Calculated properties

- BiSbTe3 in P2/m, Zn in an interstitial position, chemically ordered alloy: HSE06 hybrid DFT r_min(Zn–Te), charge state q = +2 2.56 Å, r_min(Zn–Sb), charge state q = 0 2.62 Å